DFT results

| Compound | Space group | Case | Method | Remark | Result |
|---|---|---|---|---|---|
| 4H-SiC | - | Li substitutional on Si, 4H polytype, quasi-cubic (k) Si site, charge -3, no free-carrier scattering, 1e20 defects/cm³ | r2SCAN + T-matrix and Boltzmann transport | this method missed its lab check on dopants that give free carriers; the defect's scattering is probably a little low | ⟨τph-def⁻¹⟩ at 2 THz (IFC perturbation only) 0.15 ns⁻¹; ⟨τph-def⁻¹⟩ at 3 THz (IFC perturbation only) 0.75 ns⁻¹; ⟨τph-def⁻¹⟩ at 4 THz (IFC perturbation only) 2.8 ns⁻¹; ⟨τph-def⁻¹⟩ at 6 THz (IFC perturbation only) 110 ns⁻¹; ⟨τph-def⁻¹⟩ at 8 THz (IFC perturbation only) 110 ns⁻¹; ⟨τph-def⁻¹⟩ at 12 THz (IFC perturbation only) 120 ns⁻¹ |
| diamond cubic Si | Fd-3m | N on Si's site, neutral, 1 unpaired electron, N relaxed off the site, 1e20 defects/cm³ | r2SCAN + T-matrix and Boltzmann transport | this method missed its lab check; leaves out scattering by the defect's spin or reorientation | ⟨τph-def⁻¹⟩ at 1 THz (IFC perturbation only) 0.12 ns⁻¹; ⟨τph-def⁻¹⟩ at 1.5 THz (IFC perturbation only) 0.70 ns⁻¹; ⟨τph-def⁻¹⟩ at 2 THz (IFC perturbation only) 2.7 ns⁻¹; ⟨τph-def⁻¹⟩ at 3 THz (IFC perturbation only) 34 ns⁻¹; ⟨τph-def⁻¹⟩ at 4 THz (IFC perturbation only) 91 ns⁻¹; ⟨τph-def⁻¹⟩ at 6 THz (IFC perturbation only) 120 ns⁻¹ |
| cubic In₂O₃ | - | Y substitutional on In, C2-symmetric In site, neutral, 1e20 defects/cm³ | HSE06 (partly with r2SCAN force constants) + T-matrix and Boltzmann transport | the same calculation in r2SCAN missed its lab check | ⟨τph-def⁻¹⟩ at 0.5 THz (IFC perturbation only) 0.0023 ns⁻¹; ⟨τph-def⁻¹⟩ at 1 THz (IFC perturbation only) 0.035 ns⁻¹; ⟨τph-def⁻¹⟩ at 1.5 THz (IFC perturbation only) 0.19 ns⁻¹; ⟨τph-def⁻¹⟩ at 2 THz (IFC perturbation only) 0.72 ns⁻¹; ⟨τph-def⁻¹⟩ at 3 THz (IFC perturbation only) 5.2 ns⁻¹; ⟨τph-def⁻¹⟩ at 4 THz (IFC perturbation only) 5.7 ns⁻¹ |
| C | Fd-3m | Pd on C's site, charge -1, 3 unpaired electrons, no free-carrier scattering, 1e20 defects/cm³ | PBEsol (partly with r2SCAN force constants) + T-matrix and Boltzmann transport | the same calculation in r2SCAN missed its lab check on dopants that give free carriers; leaves out scattering by the defect's spin or reorientation; from a small supercell, whose images affect the defect strongly | ⟨τph-def⁻¹⟩ at 4 THz (IFC perturbation only) 0.26 ns⁻¹; ⟨τph-def⁻¹⟩ at 6 THz (IFC perturbation only) 1.4 ns⁻¹; ⟨τph-def⁻¹⟩ at 8 THz (IFC perturbation only) 5.5 ns⁻¹; ⟨τph-def⁻¹⟩ at 12 THz (IFC perturbation only) 160 ns⁻¹; ⟨τph-def⁻¹⟩ at 16 THz (IFC perturbation only) 140 ns⁻¹; ⟨τph-def⁻¹⟩ at 24 THz (IFC perturbation only) 100 ns⁻¹ |
| AlN | - | Pd substitutional on Al, neutral, 3 unpaired electrons, 1e20 defects/cm³ | r2SCAN + T-matrix and Boltzmann transport | this method missed its lab check; leaves out scattering by the defect's spin or reorientation | ⟨τph-def⁻¹⟩ at 2 THz (IFC perturbation only) 0.29 ns⁻¹; ⟨τph-def⁻¹⟩ at 3 THz (IFC perturbation only) 1.8 ns⁻¹; ⟨τph-def⁻¹⟩ at 4 THz (IFC perturbation only) 8.9 ns⁻¹; ⟨τph-def⁻¹⟩ at 6 THz (IFC perturbation only) 190 ns⁻¹; ⟨τph-def⁻¹⟩ at 8 THz (IFC perturbation only) 88 ns⁻¹; ⟨τph-def⁻¹⟩ at 12 THz (IFC perturbation only) 72 ns⁻¹ |
| wurtzite GaN | P63mc | Mg on Ga's site, charge -1, no free-carrier scattering, 1e20 defects/cm³ | r2SCAN + T-matrix and Boltzmann transport | this method missed its lab check on dopants that give free carriers; the defect's scattering is probably a little low | ⟨τph-def⁻¹⟩ at 1 THz (IFC perturbation only) 0.018 ns⁻¹; ⟨τph-def⁻¹⟩ at 1.5 THz (IFC perturbation only) 0.090 ns⁻¹; ⟨τph-def⁻¹⟩ at 2 THz (IFC perturbation only) 0.29 ns⁻¹; ⟨τph-def⁻¹⟩ at 3 THz (IFC perturbation only) 1.7 ns⁻¹; ⟨τph-def⁻¹⟩ at 4 THz (IFC perturbation only) 11 ns⁻¹; ⟨τph-def⁻¹⟩ at 6 THz (IFC perturbation only) 13 ns⁻¹ |
| β-Ga₂O₃ | C2/m | Cr substitutional on Ga, octahedral Ga site, neutral, 3 unpaired electrons, 1e20 defects/cm³ | HSE06 (partly with r2SCAN force constants) + T-matrix and Boltzmann transport | the same calculation in r2SCAN missed its lab check; leaves out scattering by the defect's spin or reorientation | ⟨τph-def⁻¹⟩ at 1.5 THz (IFC perturbation only) 0.18 ns⁻¹; ⟨τph-def⁻¹⟩ at 2 THz (IFC perturbation only) 0.73 ns⁻¹; ⟨τph-def⁻¹⟩ at 3 THz (IFC perturbation only) 2.4 ns⁻¹; ⟨τph-def⁻¹⟩ at 4 THz (IFC perturbation only) 15 ns⁻¹; ⟨τph-def⁻¹⟩ at 6 THz (IFC perturbation only) 22 ns⁻¹ |
| Ge | - | Zn on a lattice site, charge -2, no free-carrier scattering, 1e20 defects/cm³ | r2SCAN + T-matrix and Boltzmann transport | this method missed its lab check on dopants that give free carriers | ⟨τph-def⁻¹⟩ at 0.5 THz (IFC perturbation only) 0.023 ns⁻¹; ⟨τph-def⁻¹⟩ at 1 THz (IFC perturbation only) 0.41 ns⁻¹; ⟨τph-def⁻¹⟩ at 1.5 THz (IFC perturbation only) 3.1 ns⁻¹; ⟨τph-def⁻¹⟩ at 2 THz (IFC perturbation only) 41 ns⁻¹; ⟨τph-def⁻¹⟩ at 3 THz (IFC perturbation only) 34 ns⁻¹; ⟨τph-def⁻¹⟩ at 4 THz (IFC perturbation only) 6.4 ns⁻¹ |
| GaAs | - | P substitutional on Ga, charge +1, 1 unpaired electron, no free-carrier scattering, 1e20 defects/cm³ | r2SCAN + T-matrix and Boltzmann transport | this method missed its lab check on dopants that give free carriers; the defect's scattering is probably a little low; leaves out scattering by the defect's spin or reorientation | ⟨τph-def⁻¹⟩ at 0.5 THz (IFC perturbation only) 0.52 ns⁻¹; ⟨τph-def⁻¹⟩ at 1 THz (IFC perturbation only) 18 ns⁻¹; ⟨τph-def⁻¹⟩ at 1.5 THz (IFC perturbation only) 180 ns⁻¹; ⟨τph-def⁻¹⟩ at 2 THz (IFC perturbation only) 91 ns⁻¹; ⟨τph-def⁻¹⟩ at 3 THz (IFC perturbation only) 34 ns⁻¹; ⟨τph-def⁻¹⟩ at 4 THz (IFC perturbation only) 41 ns⁻¹ |
| α-Al₂O₃ | R3̄c | Si substitutional on Al, charge -1, no free-carrier scattering, 1e20 defects/cm³ | PBEsol (partly with r2SCAN force constants) + T-matrix and Boltzmann transport | the same calculation in r2SCAN missed its lab check on dopants that give free carriers; the defect's scattering is probably a little low; rough, as a distortion around the defect is nearly unstable | ⟨τph-def⁻¹⟩ at 2 THz (IFC perturbation only) 56 ns⁻¹; ⟨τph-def⁻¹⟩ at 3 THz (IFC perturbation only) 260 ns⁻¹; ⟨τph-def⁻¹⟩ at 4 THz (IFC perturbation only) 48 ns⁻¹; ⟨τph-def⁻¹⟩ at 6 THz (IFC perturbation only) 200 ns⁻¹; ⟨τph-def⁻¹⟩ at 8 THz (IFC perturbation only) 150 ns⁻¹; ⟨τph-def⁻¹⟩ at 12 THz (IFC perturbation only) 150 ns⁻¹ |
| cubic BN | F4̄3m | Cl substitutional on N, charge +2, no free-carrier scattering, 1e20 defects/cm³ | r2SCAN + T-matrix and Boltzmann transport | this method missed its lab check on dopants that give free carriers; the defect's scattering is probably a little low | ⟨τph-def⁻¹⟩ at 3 THz (IFC perturbation only) 0.039 ns⁻¹; ⟨τph-def⁻¹⟩ at 4 THz (IFC perturbation only) 0.13 ns⁻¹; ⟨τph-def⁻¹⟩ at 6 THz (IFC perturbation only) 0.75 ns⁻¹; ⟨τph-def⁻¹⟩ at 8 THz (IFC perturbation only) 2.7 ns⁻¹; ⟨τph-def⁻¹⟩ at 12 THz (IFC perturbation only) 18 ns⁻¹; ⟨τph-def⁻¹⟩ at 16 THz (IFC perturbation only) 73 ns⁻¹ |
| beta-Si₃N₄ | - | Ge substitutional on Si, neutral, 1e20 defects/cm³ | HSE06 (partly with r2SCAN force constants) + T-matrix and Boltzmann transport | the same calculation in r2SCAN missed its lab check; this method makes the pure crystal's conductivity far too high | ⟨τph-def⁻¹⟩ at 2 THz (IFC perturbation only) 0.045 ns⁻¹; ⟨τph-def⁻¹⟩ at 3 THz (IFC perturbation only) 0.65 ns⁻¹; ⟨τph-def⁻¹⟩ at 4 THz (IFC perturbation only) 0.99 ns⁻¹; ⟨τph-def⁻¹⟩ at 6 THz (IFC perturbation only) 5.3 ns⁻¹; ⟨τph-def⁻¹⟩ at 8 THz (IFC perturbation only) 28 ns⁻¹; ⟨τph-def⁻¹⟩ at 12 THz (IFC perturbation only) 48 ns⁻¹ |